First-principles data

HSE06 gives LaAuO2 (space group R-3m) a calculated widest gap in the density of states around EF of 3.763 eV and a calculated energy of the lowest unoccupied state relative to the highest occupied state of 3.763 eV.